DFT results

ZnTe (space group F-43m), interstitial H, charge -1 by DFT-PBEsol (remark: rough, as an atom is too loosely held to be harmonic) → minimum principal value of the onsite force-constant tensor Φ_ii of the hydrogen atom 1.5 eV/Å², on-site IFC of H (intermediate axis) 4.3 eV/Å², on-site force constant of H along the stiffest direction 6.3 eV/Å²